First-principles data

crystal & space group & system & functional & surface energy σ [J/m^2] \\
\hline
Ti2ZnN & P-3m1 & (0001) surface & r2SCAN & 1.35 \\
rhombohedral ScCuSb(01$\bar{1}$2) surface & R3m & - & r2SCAN & 1.25 \\